amorphous InGaZnO_x (In/Ga/Zn molar ratio 3/1/1), O atom (bonded to 2 In and 1 Ga; 3.27 Å from the defect) at an O vacancy (charge 0; the missing O was bonded to 3 In and 1 Ga; nearest metals In at 1.7 Å, Ga at 1.7 Å, In at 2.6 Å, In at 2.8 Å and In at 3.5 Å) / LAK on r²SCAN geometries (remark: such values missed their lab check; a learned potential made the glass) / ¹⁷O quadrupole coupling C_Q (eQV_zz/h): 5.30 MHz
hydroxylated (-111) surface of monoclinic HfO₂ with 2.3 terminal and 2.3 bridging OH groups per nm², O atom (in Br2HHfO; bonded to H and Hf) of the adsorbed product of the step O-HfBr3* + H2O → O-HfBr2(OH)* + HBr (earlier: HfBr4 binds at O-H and loses Br as HBr), adsorbed at a surface density of 0.76 × 10¹⁴ per cm² / r²SCAN+rVV10 (remark: the product may have lower forms) / length of the O–H bond: 0.95 angstrom / length of the O–Hf bond: 1.91 angstrom / vertical distance above the highest heavy atom of the adsorbate-free surface: 2.4 angstrom
germanium, point defect Inᵢ, in the most stable geometry along its diffusion pathway / DFT (PBEsol) (remark: a rival form or path lies close; the same calculation in r2SCAN missed its lab check) / min eig(Pij), elastic dipole tensor, q = +1, EF − E_VBM = 0 (positive for expansion): 10.8 eV / intermediate principal value of the elastic dipole tensor (positive = expansive) for charge state +1, Fermi level at the VBM: 10.8 eV / largest eigenvalue of the defect force-dipole tensor at charge +1, with the Fermi level at the valence band edge (positive when the defect expands the lattice): 15.9 eV
dried amorphous SiO2, with strained, exposed Si and 1.4 free OH per nm², F atom (in BF2; bonded to B; one of 2 alike) of reacted BF3 (split into BF2 (on O) and F (on Si)), coverage 0.69 per nm² / HSE06 ΔSCF on r²SCAN+rVV10 geometries (remark: not checked against measurements; one small patch, and a learned potential made the glass; the surface is metastable, as it has a lower form; other products may be lower) / F 1s core-level shift (CLS) from the line of F bound to B in gas-phase BF₃: -1.41 eV
gaseous SiH2(C2H4) / PBE0-D3(BJ) / Si-H bond length (central atom to ligand): 1.477 angstrom / Si-C bond length (central atom to ligand): 1.847 angstrom / central Si atomic charge from intrinsic atomic orbitals: 0.69 e / net atomic charge of the central silicon atom by Bader partitioning: 2.58 e
the reaction SiClI* → SiCl* + I* on Si-terminated NbSi2(10-12) / harmonic transition-state theory on RPBE//rev-vdW-DF2 (remark: the saddle has no imaginary mode on a rigid slab; the surface itself rearranges) / log10 of the forward rate constant in s⁻¹ at 200 °C: 11.3 / log10 of the forward rate constant in s⁻¹ at 300 °C: 11.5 / log10 of the forward rate constant in s⁻¹ at 400 °C: 11.6 / log10 of the site-normalized backward rate constant in s⁻¹ at unit coverages, 300 °C: 3.5
gas-phase ion-pair formation e⁻ + BH2(OSiMe3) → BH(OSiMe3)⁺ + H⁻ + e⁻ / B2GP-PLYP-D3(BJ)//ωB97X-D3(BJ) (remark: not checked against measurements) / thermochemical onset at 0 K: 9.32 eV
gas-phase reaction Si(CH3)3(NHSi(CH3)3) + B(OH)(OSiH3)2 → Si(CH3)3(OB(OSiH3)2) + Si(CH3)3(NH2), second reactant: a molecular model of boron's hydroxyl; surface modeled: silica / transition-state theory with Eckart tunneling on ωB97M-V//ωB97X-D3(BJ) (remark: not checked against measurements) / log₁₀ reaction probability per collision (100 °C, high-pressure limit): -17.6 / log₁₀ reaction probability per collision (200 °C, high-pressure limit): -15.5 / log₁₀ reaction probability per collision (300 °C, high-pressure limit): -14.1 / log₁₀ reaction probability per collision (400 °C, high-pressure limit): -13.2
bare (0001) face of ruthenium, reaction triazole → C2H2N3* + H* (by C-H scission; triazole = 1,2,4-triazole), 1.01 nm² supercell / r²SCAN+rVV10 / Bader charge on the reacting Ru atom in the transition state: -0.04 e / Bader charge on the reacting C atom in the transition state: 0.91 e / Bader charge on the reacting H atom in the transition state: 0.11 e
wurtzite AlN with Mg on 12.5% of the cation sites and W on 4.17% of the cation sites, stress-free, one quasi-random Al40Mg6W2N48 cell / r2SCAN meta-GGA (remark: the same calculation in r2SCAN+rVV10 missed its lab check) / electromechanical coupling factor kt²: 10.1 %
3C-SiC (F-43m) with Sb on 1.56% of the C sites (7.6×10²⁰ cm⁻³), periodic array of neutral dopants, at the undoped r2SCAN lattice, no spin-orbit coupling / r2SCAN meta-GGA (remark: not checked against measurements; the valence band edge is ill-defined) / calculated mean energy of the Sb p level in the gap (above the valence band edge): 0.14 eV / calculated bottom of the Sb p level in the gap (above the valence band edge): -0.50 eV / calculated top of the Sb p level in the gap (above the valence band edge): 0.33 eV / occupation of the Sb p level between the VBM and CBM: 100 % / share on Sb of the Sb p level in the gap: 27 %
scandium trialuminide (Pm-3m), W replacing Sc at an intrinsic superlattice stacking fault with (111) fault plane, R = 1/3[-1-12] / RPBE on r²SCAN geometries (remark: not checked against measurements; the reference site may not be converged) / ΔE_seg (site adjacent to the fault plane, nearest position, negative = segregation favored): -0.182 eV / E_seg at the most stable site near the fault, negative for binding: -0.182 eV
substrate-free TiO₂ film (tetragonal rutile, P42/mnm) with (100) orientation and 6 layers of cations, under +2% biaxial strain, clean surfaces / PBEsol on r²SCAN+rVV10 geometries (remark: not checked against measurements; these methods wrongly put other TiO2 phases below rutile) / energy relative to the bulk rutile (P42/mnm) phase without strain: 252.5 meV per cation / energy of the equally strained crystal that it was cut from relative to the bulk rutile (P42/mnm) phase without strain: 30.9 meV per cation
ethylenediamine-mediated hydrolysis of the Si–O linkage in the SiO₂ model compound Si(OSiH₃)F₂-OSiH₃ under aqueous conditions, extra explicit waters: 3, etchant: 1 M, mechanism: associative / r²SCAN-D4/SMD//B3LYP-D4 (remark: this method missed its lab check; the change with temperature is unreliable) / log10 of the Eyring rate constant per bond (s⁻¹) at 80 °C and 1 M etchant: 6.0
unsupported (111) nanosheet comprising 5 cationic layers of orthorhombic Pbcn-ZrO₂, indices for (a, b, c) = (5.0, 5.6, 5.2) Å, 2 H₂O(ads) per 48 Å² on each side / r²SCAN+rVV10 (remark: not checked against measurements; the Pbcn crystal isn't quite a minimum; it may have no barrier to the lower form; sensitive to the arrangement of H; only metastable; the k-mesh can miss a band edge) / ionisation potential averaged over the two faces: 7.53 eV / mean of the top- and bottom-surface EAs: 2.64 eV / calculated band-gap energy (counting any surface states): 4.89 eV
gaseous HfCl4(thf), name: tetrachloro(tetrahydrofuran)hafnium / binary-encounter-Bethe (BEB) theory on Hartree-Fock orbitals with an ωB97M-V threshold (remark: not checked against measurements; Hartree-Fock's electronic state may differ from DFT's) / maximum total EI cross section: 26.2 Å² / electron kinetic energy at the ionisation cross-section peak (E_peak): 76 eV